Simulation summary

When orthorhombic Pd4AuSnAs2 (space group Immm) is calculated with PBEsol, the avg. distance from Pd to its 9 NNs is 2.755 Å.